DFT results

crystal & symmetry & system & functional & remark & result \\
\hline
Co3FeGe & Cmcm & (110) surface, d_slab = 7.6 Å & DFT-PBEsol & - & specific surface energy 2.33 J/m2 \\
Cs2TeCl4I2 & I4/mmm & - & DFT-PBEsol & - & median energy of optical excitations 4.592 eV \\
A15 PdV3 & Pm-3n & sodium at the vanadium position, 1 out of 24 & HISS & - & density of states within about 0.4 eV of the Fermi energy 0.604 states/eV per atom \\
InCu2Mg & Fm-3m & (110) surface, d_slab = 4.4 Å & hybrid DFT (HSE06) & doubtful & WF 4.01 eV \\
Ag3Y2La & P4/mmm & - & DFT-PBEsol & - & volume per atom 24.0 Å3/atom \\
Ni2CuGe4 & R-3m & (0001) surface, 16.2 Å film & DFT-PBEsol & - & specific surface energy 1.14 J/m2 \\
CrTa2 & I4/mmm & (001) surface, d_slab = 4.8 Å & hybrid DFT (HSE06) & doubtful & WF 3.65 eV \\
Ag8Au & - & slab model of the (110) surface, around 12 Å thick, {100} surface in the parent cubic setting, substitutional Cu on the outermost Ag sites & hybrid DFT (HSE06) & - & density of states within about 0.2 eV of the Fermi energy 0.255 states/eV per atom \\